## non-crystalline Ga$_2$O$_3$, Ga atom (bonded to 5 O; 3.56 Å from the defect) at interstitial H (charge +1; as a hydroxyl; nearest metals Ga at 2.3 Å, Ga at 2.6 Å, Ga at 2.7 Å, Ga at 2.7 Å and Ga at 2.9 Å)
DFT-r2SCAN results
remark: such values missed their lab check; a learned potential made the glass
⁷¹Ga QCC (C_Q): 12.5 MHz
EFG asymmetry parameter η: 0.66

## h-boron nitride (P6$_3$/mmc), pair made of an O-for-N substitution and an interstitial H atom, at the measured lattice, charge 0, Cs symmetry
RPBE results
hydrogen–boron bond distance in the defect center: 1.194 Å
⟨d(O–B)⟩ over 2 B neighbors of the defect O: 1.444 Å

## hafnium carbide (Fm-3m), interstitial Pd diffusion
DFT-r2SCAN results
QTAIM charge of Pd in the ground-state configuration: -1.01 e
magnetic moment of Pd in the lowest-energy state: 0 μB
defect relaxation volume in the ground state: 21.3 Å3
shortest Pd–C interatomic distance in the most stable configuration: 2.15 Å
shortest Pd–Hf interatomic distance in the most stable configuration: 2.53 Å

## ditungsten carbide (P-31m), Pt diffusion via vacancies, on W's site, paired with a vacancy of W
DFT-r2SCAN results
remark: this method missed its lab check
Q at fixed vacancy concentration: 2.58 eV

## amorphous Ga-Zn mixed oxide with a molar Ga-to-Zn ratio of 1:2, Ga atom (neighbours O at 1.87, 1.89, 1.95 and 2.12 Å; H at 1.73 Å; nearest metal Zn at 2.69 Å; 1.73 Å from the defect) at an O vacancy holding one H (charge +1; as H on metal; the missing O was bonded to 2 Ga and 1 Zn; nearest metals Zn at 1.9 Å, Ga at 2.0 Å, Ga at 2.4 Å, Zn at 3.2 Å and Ga at 3.3 Å)
r²SCAN ΔSCF results
remark: not checked against measurements; a learned potential made the glass; without the cell's charged background, about 0.2 eV higher per unit of positive charge
Ga 2p core-level shift (CLS) from the mean Ga binding energy in the pristine film: 0.43 eV

## zinc selenide, P-for-Se substitution, net spin 0 μB at charge +1 and 1 μB at charge 0
HISS results
configuration-coordinate difference ΔQ between the q = +1 and q = 0 equilibrium geometries: 12.89 amu^½ Å
ΔR$_{max}$ between charge states +1 and 0: 0.83 Å

## β-Si$_3$N$_4$(0001) terminated with 6.0 NH$_2$ and 6.0 NH groups per nm², reaction N-H* + P(NMe2)3 → N-P(NMe2)2* + HNMe2 (first ligand exchange), 1.50 nm² cell
r²SCAN+rVV10 results
remark: so low a frequency is only rough
imaginary wavenumber of the transition state (lower limit): 111 cm⁻¹

## S in place of one N atom 2.1 Å below the TiN(100) surface
rev-vdW-DF2 results
height of S relative to the top atomic plane of the clean surface: -2.04 Å
off-site relaxation distance of sulfur: 0.10 Å
r(S–nearest Ti): 2.23 Å
Bader net atomic charge Q(S): -1.23 e
maximal displacement magnitude among host atoms: 0.36 Å

## silicon, pair made of a substitutional Pt dopant and a substitutional Te dopant, charge +1, spin 1/2, about Cs symmetry, nucleus: Si with 1 Pt at 2.32 Å and 3 Si at 2.33 to 2.41 Å, 2.32 Å from the atom with the most spin, mean of 2 alike
DD-PBE0 on HSE06 geometries results
spin density integrated over the atom's Voronoi cell: 0.062 electrons

## SiO$_2$/Si$_{0.75}$Ge$_{0.25}$(110) strained to Si, O atom (bonded to 2 Si at 1.62 Å with an angle of 141°; 2.0 Å from the defect's centre; 1.8 Å into the amorphous SiO2 from the interface) at a Si dangling bond (backed by two O and one Si) with added F (charge 0; 1.7 Å into the amorphous SiO2 from the interface) in a stack
HSE06 ΔSCF results
remark: atoms' shifts narrowly missed their lab check; one small model of the interface
O 1s XPS peak shift toward higher binding energy from the average position inside the amorphous SiO$_2$ before the defect is introduced: -0.42 eV

## ditantalum nitride (P-31m), Mg-for-Ta substitution, rich limits set by the pure elements or spontaneous vacancies, ignoring other compounds
DFT-r2SCAN results
remark: not checked against measurements
Mg impurity formation energy in the Ta-rich limit, referenced to bulk Mg: 1.03 eV
Mg impurity formation energy in the N-rich limit, referenced to bulk Mg: -0.51 eV

## a layer of atomic N on the Sc-terminated ScSi(010) surface, axes c < a < b, 5.2 N atoms/nm²
RPBE on rescaled rev-vdW-DF2 geometries results
remark: the same calculation in rev-vdW-DF2 missed its lab check on pure metals
⟨E$_{ads}$⟩ per N, reference NH$_3$(g) − 3/2 H$_2$(g), negative if exothermic: 0.24 eV

## parallel-stacked bilayer WS$_2$ along the AbA BcB → AbA CaC sliding path, at -2% biaxial strain, sites lettered from the bottom, anions in capitals
rev-vdW-DF2 results
remark: not checked against measurements
τ$_{max}$ for interlayer sliding: 477 MPa

## an O vacancy with added H near the interface of Al2O3 on In-terminated InP(001), 0.1 Å into the amorphous Al2O3 from interface 1, the upper cation-terminated (001) face of InP against Al2O3
HISS results
remark: one site in one model; includes a wider rearrangement of the stack; not checked against measurements
energy gain on capture of a free H atom (positive if bound) without change of the charge state +1: 3.63 eV
energy gain on capture of a free H atom (positive if bound) without change of the charge state 0: 2.39 eV
energy gain on capture of a free H atom (positive if bound) without change of the charge state -1: 2.46 eV
energy cost of removing the bound H as a free atom with E$_F$ at the conduction band edge of InP: 2.39 eV

## rutile (titanium dioxide), pair made of a Mg-for-Ti substitution and a Mg-for-Ti substitution, charge -1, spin 1/2, about C1 symmetry, nucleus: Mg with 6 O at 1.98 to 2.25 Å, part of the defect, 2.96 Å from the atom with the most spin
DFT-HSE06 results
remark: this charge is never the stable one
C$_Q$(²⁵Mg): 8.56 MHz
EFG asymmetry parameter η: 0.74
spin density integrated over the atom's Voronoi cell: 0.008 electrons
p-orbital spin population in the atom's PAW sphere: 0.001 electrons
d-orbital spin population in the atom's PAW sphere: 0.001 electrons

## In$_2$O$_3$(111) (bixbyite, clean surface), F atom (in ClF; bonded to Cl) of reacted ClF3 (split into ClF2 (on In and O) and F (on In)), coverage 0.56 per nm²
r²SCAN ΔSCF on r²SCAN+rVV10 geometries results
remark: its lab check passed, but had no case like this; other products may be lower; less sure, as electrons probably drifted into a level that the hole pulls down
F 1s binding energy (referenced to the vacuum level of the adsorbate-free surface, calibrated to one measured line): 690.49 eV

## SiH3N(CH3)2 adsorbed on Si-terminated C54-TiSi2(111) precovered with 8.8 CH3 per nm², 1.36 nm² cell
rev-vdW-DF2 results
remark: may include a further rebuilding of the surface; a rough estimate, and no saddle
barrier to passage of the molecule through the surface layer, measured from the gas phase: 0.88 eV

## gallium nitride, pair made of a Ca-for-Ga substitution and an interstitial F atom, charge -1, C1 symmetry, local vibrational mode: the highest of 9, mostly of atoms other than the defect's F
DFT-r2SCAN results
fraction of the mode's kinetic energy on one N atom 2.36 Å from the defect F atom: 0.85
fraction of the mode's kinetic energy localized on the defect's F atom: 0.04

## gallium aluminum nitride (GaAl$_7$N$_8$) (Cm), Gd-for-Ga substitution, an ordered alloy, with the pure elements as reservoirs
rev-vdW-DF2 with HSE06 band edges results
remark: not converged with the cell's size; the guest's 4f shell is frozen; not checked against measurements
formation energy ΔE$_f$ with the Fermi level at the center of the bandgap: 0.25 eV
favoured charge state with the Fermi energy at the middle of the band gap: 0.00 e

## SiH$_2$F* → SiHF* + H* on Co/Si-terminated CoSi$_2$(110)
RPBE//rev-vdW-DF2 results
remark: not checked against measurements
reaction energy for separately adsorbed reactants and products: 0.13 eV

## dissociation of adsorbed N$_2$H$_4$ into adsorbed NH$_2$NH and H on CH$_2$CHCHCH$_2$-precovered Mo(110) (1.8 CH$_2$CHCHCH$_2$ per nm²), 1.12 nm² cell
r²SCAN+rVV10//rev-vdW-DF2 results
remark: the same calculation in rev-vdW-DF2 missed its lab check on clean surfaces' barriers; the layer has a lower arrangement that the search missed; any barrier to entering the layer is left out
apparent activation energy relative to the gas-phase reactant: -1.00 eV

## the gas-phase abstraction SiF4 + SiCl3 → SiF3 + SiCl3F
transition-state theory with Eckart tunneling on PBE0-D3(BJ)//ωB97X-D3(BJ) results
log10 rate constant (cm3 molecule-1 s-1, 100 °C, high-P limit): -30.9
log10 rate constant (cm3 molecule-1 s-1, 200 °C, high-P limit): -27.3
log10 rate constant (cm3 molecule-1 s-1, 300 °C, high-P limit): -24.9
log10 rate constant (cm3 molecule-1 s-1, 400 °C, high-P limit): -23.2

## CF$_4$/Ni(111), clean surface, coverage 1.20 per nm², intact
vdW-DF2 results
remark: the same calculation in r2SCAN+rVV10 missed its lab check
E$_{ads}$ (negative for stable adsorption): -0.17 eV

## BH2OC(CF3)(CHC(CF3)(O)) adsorbed on Rh(100)
rev-vdW-DF2 results
remark: this method missed its lab check; a lower, chelated state may have been missed; some starts fell apart, so it may be short-lived
adsorption energy (negative values indicate binding): -2.55 eV
formation energy w.r.t. BH$_3$(g), H$_2$O(g), CH$_4$(g), HF(g) and H$_2$(g): 5.63 eV

## luzonite Ga3AlAs4 (P-43m), Br on As's site, an ordered alloy, with the pure elements as reservoirs
rev-vdW-DF2 with HSE06 band edges results
remark: not checked against measurements
formation energy ΔE$_f$ with the Fermi level at the center of the bandgap: 1.25 eV
favoured charge state with the Fermi energy at the middle of the band gap: 2 e

## amorphous In-Ga-Zn-O (In:Ga:Zn = 1:2:1), O atom (neighbours Ga at 1.81 Å (which has 4 O), Zn at 1.87 Å (3 O), In at 2.08 Å (5 O); 2.71 Å from the defect) at an O vacancy (charge 0; the missing O was bonded to 1 In, 1 Ga and 1 Zn; nearest metals Ga at 1.7 Å, In at 1.8 Å, Zn at 1.9 Å, Ga at 3.7 Å and In at 4.0 Å)
HSE06 ΔSCF on r²SCAN geometries results
remark: not checked against measurements; a learned potential made the glass
O 1s core-level shift (CLS) from the mean O binding energy in the pristine film: -0.31 eV

## a Ga dangling bond (backed by two Sb and one O) near the interface of Al2O3 on Ga-terminated GaSb(001), 0.0 Å into the GaSb from interface 1, the upper cation-terminated (001) face of GaSb against Al2O3, Fermi level at the VBM of GaSb, against H2 molecules
HISS results
remark: one site in one model; not checked against measurements
formation energy starting from the H-saturated site, charge state q = +1: 0.12 eV
formation energy starting from the H-saturated site, charge state q = 0: 0.77 eV
formation energy starting from the H-saturated site, charge state q = -1: 1.24 eV

## amorphous In-Ga mixed oxide with a molar In-to-Ga ratio of 1:2, Ga atom (bonded to 4 O; 2.21 Å from the defect) at interstitial H (charge +1; as a hydroxyl; nearest metals Ga at 2.2 Å, Ga at 2.4 Å, Ga at 2.7 Å, Ga at 2.7 Å and Ga at 2.8 Å)
DFT-r2SCAN results
remark: not checked against measurements; a learned potential made the glass; includes a lasting rearrangement of the glass; without the cell's charged background, about 0.2 eV higher per unit of positive charge; with the core hole its sign may differ
initial-state Ga 1s core-level shift (CLS) from the mean Ga binding energy in the defect-free film: 0.05 eV
initial-state gallium 1s core-electron binding energy minus that of the same atom without the defect: -0.08 eV

## iridium (Fm-3m), cleavage along a (111) plane doped with Ni at Ir sites, 3.91 Ni per nm² or 1 per 4 primitive cells of the plane, neutral cell, cut between atomic planes 2.22 Å apart
RPBE on rescaled r²SCAN geometries results
remark: not checked against measurements; may be of another magnetic state
change in rigid work of separation per Ni atom relative to the pure crystal: -0.01 eV
maximum traction under rigid separation (estimated at the r2SCAN peak-traction opening): 35.9 GPa
relative shift of the maximum traction from the pure-crystal value, estimated at the opening of maximum traction in r2SCAN: -3.7 %

## borosilicate glass with four B to 15 Si (modelled as Si30B8O72), reaction Si-O + HCl → Si-Cl + H-O of one molecule with one Si-O bond, at one 1.62 Å bond picked for a low transition state, with the attacked Si bonded to 4 O, and the leaving O to 1 B and 1 Si at an angle of 136° to the bond, before the molecule comes
r²SCAN+rVV10 results
remark: the glass is a bond-switching model
q$_{Bader}$(attacked Si): 3.26 e
net Bader charge on the departing O: -1.63 e

## P on Si's site with added H near the interface of HfO2/SiO2 on Si(001), 3.1 Å into the Si from interface 1, the upper (001) face of Si against SiO2
DFT-HSE06 results
remark: one site in one model; this method missed its lab check
isotropic hyperfine constant a$_{iso}$ for P-31 on the atom carrying the most spin, charge state +1: 440.4 MHz

## amorphous In-Ga-Zn-O (In:Ga:Zn = 2:1:3), Zn atom (bonded to 4 O; 3.72 Å from the defect) (the higher in shift of 2 such) at an O vacancy (charge +2; the missing O was bonded to 2 In and 2 Zn; nearest metals In at 2.3 Å, In at 2.6 Å, Zn at 2.7 Å, Zn at 3.0 Å and Zn at 3.1 Å)
DFT-r2SCAN results
remark: not checked against measurements; a learned potential made the glass; without the cell's charged background, about 0.2 eV higher per unit of positive charge; with the core hole its sign may differ
initial-state Zn 1s core-level shift (CLS) from the mean Zn binding energy in the defect-free film: 0.21 eV
initial-state zinc 1s core-electron binding energy minus that of the same atom without the defect: -0.02 eV